{"compound": "TiRuCuSn", "space_group": "No. 119", "method": "DFT (PBEsol)", "elastic stiffness coefficient c13 [GPa]": 173.6, "elastic stiffness coefficient c33 [GPa]": 192.0, "elastic stiffness coefficient c44 [GPa]": 58.67, "direction-averaged Drude plasma frequency [eV]": 2.672, "ωp (basal plane) [eV]": 2.864, "Drude ħω_p (c-axis component) [eV]": 2.241}
{"compound": "LaY2In", "space_group": "P4/mmm", "method": "r2SCAN meta-GGA", "elastic stiffness coefficient c13 [GPa]": 31.05, "elastic stiffness coefficient c33 [GPa]": 48.66, "elastic stiffness coefficient c44 [GPa]": 39.94, "Poisson's ratio (Voigt–Reuss–Hill average)": 0.229, "polycrystalline longitudinal elastic wave velocity vl [km/s]": 3.537, "speed of sound (shear waves, polycrystal) [km/s]": 2.097}
{"compound": "BeZn2CdTe4", "space_group": "No. 111", "method": "DFT (PBEsol)", "elastic stiffness coefficient c13 [GPa]": 39.41, "elastic stiffness coefficient c33 [GPa]": 69.09, "elastic stiffness coefficient c44 [GPa]": 30.08, "Poisson's ratio (Voigt–Reuss–Hill average)": 0.300, "polycrystalline longitudinal elastic wave velocity vl [km/s]": 3.762, "speed of sound (shear waves, polycrystal) [km/s]": 2.011}
{"compound": "Ti3Cu2Al3", "space_group": "P3m1", "method": "DFT (PBEsol)", "elastic stiffness coefficient c13 [GPa]": 54.41, "elastic stiffness coefficient c33 [GPa]": 234.8, "elastic stiffness coefficient c44 [GPa]": 49.23, "largest atomic spin magnetic moment [μ_B]": 0.562, "Poisson's ratio (Voigt–Reuss–Hill average)": 0.298, "polycrystalline longitudinal elastic wave velocity vl [km/s]": 6.131}
{"compound": "Cr3FeAl4", "space_group": "No. 123", "method": "r2SCAN meta-GGA", "remark": "not the ground state", "elastic stiffness coefficient c13 [GPa]": 84.59, "elastic stiffness coefficient c33 [GPa]": 232.2, "elastic stiffness coefficient c44 [GPa]": 97.75, "largest atomic spin magnetic moment [μ_B]": 2.767, "Poisson's ratio (Voigt–Reuss–Hill average)": 0.262, "polycrystalline longitudinal elastic wave velocity vl [km/s]": 6.808}
{"compound": "Fr2NaBiH2F4", "space_group": "I4/mmm", "method": "DFT (PBEsol)", "elastic stiffness coefficient c13 [GPa]": 17.26, "elastic stiffness coefficient c33 [GPa]": 39.89, "elastic stiffness coefficient c44 [GPa]": 15.30, "Poisson's ratio (Voigt–Reuss–Hill average)": 0.263, "polycrystalline longitudinal elastic wave velocity vl [km/s]": 2.781, "speed of sound (shear waves, polycrystal) [km/s]": 1.576}
{"compound": "MgPdZn2", "space_group": "No. 139", "method": "DFT (PBEsol)", "elastic stiffness coefficient c13 [GPa]": 78.18, "elastic stiffness coefficient c33 [GPa]": 162.2, "elastic stiffness coefficient c44 [GPa]": 75.06, "direction-averaged Drude plasma frequency [eV]": 6.696, "ωp (basal plane) [eV]": 7.329, "Drude ħω_p (c-axis component) [eV]": 5.202}
{"compound": "CaSb2SnO6", "space_group": "R3", "method": "r2SCAN meta-GGA", "remark": "doubtful", "elastic stiffness coefficient c13 [GPa]": 35.22, "elastic stiffness coefficient c33 [GPa]": 80.14, "elastic stiffness coefficient c44 [GPa]": 20.94, "Poisson's ratio (Voigt–Reuss–Hill average)": 0.319, "polycrystalline longitudinal elastic wave velocity vl [km/s]": 4.576, "speed of sound (shear waves, polycrystal) [km/s]": 2.359}
{"compound": "LiAgCu", "space_group": "No. 156", "method": "DFT (PBEsol)", "elastic stiffness coefficient c13 [GPa]": 36.21, "elastic stiffness coefficient c33 [GPa]": 130.8, "elastic stiffness coefficient c44 [GPa]": 20.83, "direction-averaged Drude plasma frequency [eV]": 7.606, "ωp (basal plane) [eV]": 8.470, "Drude ħω_p (c-axis component) [eV]": 5.483}
{"compound": "ZnHgSe2", "space_group": "P3m1", "method": "SOGGA11", "elastic stiffness coefficient c13 [GPa]": 23.70, "elastic stiffness coefficient c33 [GPa]": 65.85, "elastic stiffness coefficient c44 [GPa]": 17.24, "Poisson's ratio (Voigt–Reuss–Hill average)": 0.307, "polycrystalline longitudinal elastic wave velocity vl [km/s]": 3.166, "speed of sound (shear waves, polycrystal) [km/s]": 1.670}
{"compound": "Sc2O2Se", "space_group": "P-3m1", "method": "DFT (PBEsol)", "elastic stiffness coefficient c13 [GPa]": 88.79, "elastic stiffness coefficient c33 [GPa]": 239.0, "elastic stiffness coefficient c44 [GPa]": 89.98, "Poisson's ratio (Voigt–Reuss–Hill average)": 0.269, "polycrystalline longitudinal elastic wave velocity vl [km/s]": 7.055, "speed of sound (shear waves, polycrystal) [km/s]": 3.967}
{"compound": "MoAg2", "space_group": "No. 166", "method": "DFT (PBEsol)", "elastic stiffness coefficient c13 [GPa]": 90.07, "elastic stiffness coefficient c33 [GPa]": 256.0, "elastic stiffness coefficient c44 [GPa]": 41.05, "direction-averaged Drude plasma frequency [eV]": 7.290, "ωp (basal plane) [eV]": 7.609, "Drude ħω_p (c-axis component) [eV]": 6.605}
{"compound": "BaZrCo2", "space_group": "P4/mmm", "method": "HSE06 hybrid DFT", "elastic stiffness coefficient c13 [GPa]": 24.34, "elastic stiffness coefficient c33 [GPa]": 87.66, "elastic stiffness coefficient c44 [GPa]": 24.91, "largest atomic spin magnetic moment [μ_B]": 1.775, "Poisson's ratio (Voigt–Reuss–Hill average)": 0.238, "polycrystalline longitudinal elastic wave velocity vl [km/s]": 3.750}
{"compound": "MgZn2Se3", "space_group": "No. 119", "method": "optPBE-vdW", "elastic stiffness coefficient c13 [GPa]": 42.37, "elastic stiffness coefficient c33 [GPa]": 69.59, "elastic stiffness coefficient c44 [GPa]": 29.55, "Poisson's ratio (Voigt–Reuss–Hill average)": 0.314, "polycrystalline longitudinal elastic wave velocity vl [km/s]": 4.303, "speed of sound (shear waves, polycrystal) [km/s]": 2.239}
{"compound": "SrRh2Zn", "space_group": "No. 166", "method": "DFT (PBEsol)", "elastic stiffness coefficient c13 [GPa]": 16.02, "elastic stiffness coefficient c33 [GPa]": 116.1, "elastic stiffness coefficient c44 [GPa]": 9.39, "direction-averaged Drude plasma frequency [eV]": 2.424, "ωp (basal plane) [eV]": 2.851, "Drude ħω_p (c-axis component) [eV]": 1.171}
{"compound": "BeZn2S2Se", "space_group": "I-4m2", "method": "DFT (PBEsol)", "elastic stiffness coefficient c13 [GPa]": 63.12, "elastic stiffness coefficient c33 [GPa]": 115.4, "elastic stiffness coefficient c44 [GPa]": 48.85, "Poisson's ratio (Voigt–Reuss–Hill average)": 0.294, "polycrystalline longitudinal elastic wave velocity vl [km/s]": 5.534, "speed of sound (shear waves, polycrystal) [km/s]": 2.991}
{"compound": "Ti2CoH2", "space_group": "No. 139", "method": "DFT (PBEsol)", "elastic stiffness coefficient c13 [GPa]": 136.3, "elastic stiffness coefficient c33 [GPa]": 275.8, "elastic stiffness coefficient c44 [GPa]": 75.54, "largest atomic spin magnetic moment [μ_B]": 0.713, "Poisson's ratio (Voigt–Reuss–Hill average)": 0.331, "polycrystalline longitudinal elastic wave velocity vl [km/s]": 6.715}
{"compound": "calcium silicon nitride", "space_group": "No. 122", "method": "r2SCAN meta-GGA", "elastic stiffness coefficient c13 [GPa]": 115.1, "elastic stiffness coefficient c33 [GPa]": 146.8, "elastic stiffness coefficient c44 [GPa]": 121.5, "Poisson's ratio (Voigt–Reuss–Hill average)": 0.263, "polycrystalline longitudinal elastic wave velocity vl [km/s]": 8.926, "speed of sound (shear waves, polycrystal) [km/s]": 5.065}
{"compound": "Na2LiRhH6", "space_group": "P-3m1", "method": "AM05", "elastic stiffness coefficient c13 [GPa]": -2.34, "elastic stiffness coefficient c33 [GPa]": 63.41, "elastic stiffness coefficient c44 [GPa]": 6.32, "Poisson's ratio (Voigt–Reuss–Hill average)": 0.203, "polycrystalline longitudinal elastic wave velocity vl [km/s]": 4.054, "speed of sound (shear waves, polycrystal) [km/s]": 2.474}
{"compound": "SrSb2HfO6", "space_group": "No. 146", "method": "HISS", "remark": "doubtful", "elastic stiffness coefficient c13 [GPa]": 38.35, "elastic stiffness coefficient c33 [GPa]": 64.53, "elastic stiffness coefficient c44 [GPa]": 15.25, "Poisson's ratio (Voigt–Reuss–Hill average)": 0.352, "polycrystalline longitudinal elastic wave velocity vl [km/s]": 4.046, "speed of sound (shear waves, polycrystal) [km/s]": 1.935}
{"compound": "YScO2S", "space_group": "No. 99", "method": "DFT (PBEsol)", "elastic stiffness coefficient c13 [GPa]": 70.77, "elastic stiffness coefficient c33 [GPa]": 152.2, "elastic stiffness coefficient c44 [GPa]": 14.42, "Poisson's ratio (Voigt–Reuss–Hill average)": 0.348}
{"compound": "Li2Sr2PBi", "space_group": "No. 187", "method": "DFT (PBEsol)", "elastic stiffness coefficient c13 [GPa]": 20.59, "elastic stiffness coefficient c33 [GPa]": 55.59, "elastic stiffness coefficient c44 [GPa]": 31.68, "Poisson's ratio (Voigt–Reuss–Hill average)": 0.192, "polycrystalline longitudinal elastic wave velocity vl [km/s]": 4.066, "speed of sound (shear waves, polycrystal) [km/s]": 2.511}
{"compound": "ordered Mg0.2Zn0.8O", "space_group": "No. 119", "method": "DFT (PBEsol)", "elastic stiffness coefficient c13 [GPa]": 125.8, "elastic stiffness coefficient c33 [GPa]": 161.2, "elastic stiffness coefficient c44 [GPa]": 66.17, "Poisson's ratio (Voigt–Reuss–Hill average)": 0.366, "polycrystalline longitudinal elastic wave velocity vl [km/s]": 6.131, "speed of sound (shear waves, polycrystal) [km/s]": 2.816}
{"compound": "AuAlS2", "space_group": "R-3m", "method": "DFT-LDA", "elastic stiffness coefficient c13 [GPa]": 60.00, "elastic stiffness coefficient c33 [GPa]": 374.3, "elastic stiffness coefficient c44 [GPa]": 12.60, "Poisson's ratio (Voigt–Reuss–Hill average)": 0.346, "polycrystalline longitudinal elastic wave velocity vl [km/s]": 4.579, "speed of sound (shear waves, polycrystal) [km/s]": 2.220}
{"compound": "TiZn2Ga", "space_group": "No. 123", "method": "vdW-DF2", "elastic stiffness coefficient c13 [GPa]": 46.75, "elastic stiffness coefficient c33 [GPa]": 125.8, "elastic stiffness coefficient c44 [GPa]": 52.43, "Poisson's ratio (Voigt–Reuss–Hill average)": 0.246, "polycrystalline longitudinal elastic wave velocity vl [km/s]": 4.749, "speed of sound (shear waves, polycrystal) [km/s]": 2.756}
{"compound": "Mg2NbIn", "space_group": "No. 123", "method": "SOGGA11", "elastic stiffness coefficient c13 [GPa]": 33.12, "elastic stiffness coefficient c33 [GPa]": 124.2, "elastic stiffness coefficient c44 [GPa]": 48.63, "Poisson's ratio (Voigt–Reuss–Hill average)": 0.220, "polycrystalline longitudinal elastic wave velocity vl [km/s]": 5.026, "speed of sound (shear waves, polycrystal) [km/s]": 3.013}
{"compound": "ordered Rb0.5Na0.5LiS", "space_group": "No. 99", "method": "DFT (PBEsol)", "elastic stiffness coefficient c13 [GPa]": 16.58, "elastic stiffness coefficient c33 [GPa]": 30.93, "elastic stiffness coefficient c44 [GPa]": 9.23, "Poisson's ratio (Voigt–Reuss–Hill average)": 0.263, "polycrystalline longitudinal elastic wave velocity vl [km/s]": 4.269, "speed of sound (shear waves, polycrystal) [km/s]": 2.423}
{"compound": "Hf2WAu", "space_group": "No. 123", "method": "DFT-LDA", "elastic stiffness coefficient c13 [GPa]": 148.0, "elastic stiffness coefficient c33 [GPa]": 221.9, "elastic stiffness coefficient c44 [GPa]": 73.34, "Poisson's ratio (Voigt–Reuss–Hill average)": 0.353, "polycrystalline longitudinal elastic wave velocity vl [km/s]": 3.936, "speed of sound (shear waves, polycrystal) [km/s]": 1.877}
{"compound": "KSnAs", "space_group": "No. 156", "method": "HSE06 hybrid DFT", "elastic stiffness coefficient c13 [GPa]": 12.83, "elastic stiffness coefficient c33 [GPa]": 41.48, "elastic stiffness coefficient c44 [GPa]": 11.83, "Poisson's ratio (Voigt–Reuss–Hill average)": 0.254, "polycrystalline longitudinal elastic wave velocity vl [km/s]": 3.489, "speed of sound (shear waves, polycrystal) [km/s]": 2.004}
{"compound": "Li2SrO2", "space_group": "P-3m1", "method": "DFT (PBEsol)", "elastic stiffness coefficient c13 [GPa]": 54.75, "elastic stiffness coefficient c33 [GPa]": 184.5, "elastic stiffness coefficient c44 [GPa]": 63.44, "Poisson's ratio (Voigt–Reuss–Hill average)": 0.235, "polycrystalline longitudinal elastic wave velocity vl [km/s]": 6.469, "speed of sound (shear waves, polycrystal) [km/s]": 3.809}
{"compound": "Co2AuCu", "space_group": "No. 123", "method": "HSE06 hybrid DFT", "elastic stiffness coefficient c13 [GPa]": 84.74, "elastic stiffness coefficient c33 [GPa]": 203.6, "elastic stiffness coefficient c44 [GPa]": 62.15, "largest atomic spin magnetic moment [μ_B]": 2.298, "Poisson's ratio (Voigt–Reuss–Hill average)": 0.360, "polycrystalline longitudinal elastic wave velocity vl [km/s]": 4.024}
{"compound": "ScAuO2", "space_group": "No. 166", "method": "r2SCAN meta-GGA", "elastic stiffness coefficient c13 [GPa]": 113.2, "elastic stiffness coefficient c33 [GPa]": 384.9, "elastic stiffness coefficient c44 [GPa]": 17.49, "Poisson's ratio (Voigt–Reuss–Hill average)": 0.367}